{"formula": "ordered Hf₀.₅Ti₀.₅O₂", "sg": "#18", "xc": "PBE", "lattice constant a [angstrom]": 4.732, "b-axis lattice constant [angstrom]": 5.114, "length of lattice vector c [angstrom]": 5.677}
{"formula": "TiMo₃N₄", "sg": "#187", "case": "V_{N}× (next to 3 Mo and 3 Ti), 32-atom cell", "xc": "PBE", "N(E) within ~0.4 eV of E_F [states/eV per atom]": 0.472}